Calculated properties

LAK ΔSCF on r2SCAN geometries run on amorphous InGaZnO4 quenched at 270 K/ps, Zn atom (neighbours O at 1.90, 2.00 and 2.04 Å; H at 1.66 Å; nearest metal Ga at 2.80 Å; 1.66 Å from the defect) at an O vacancy holding one H (charge -1; as H on metal; the missing O was bonded to 1 In and 3 Zn; nearest metals In at 1.6 Å, In at 1.8 Å, Zn at 2.0 Å, Zn at 3.6 Å and In at 3.9 Å) (remark: not checked against measurements; a learned potential made the glass; metals trap two of the electrons, and in HSE06 such forms are almost never as stable as charge +1; includes a lasting rearrangement of the glass; without the cell's charged background, about 0.2 eV higher per unit of positive charge) finished: core-electron binding energy shift ΔCEBE of Zn 2p from the Zn mean in the defect-free film = 0.39 eV